DFT results

w-BN
functional: LDA
remark: doubtful: it includes the strain energy of another functional's geometry
relative energy E_rel (reference: Fmm2 structure): -48.21 meV/atom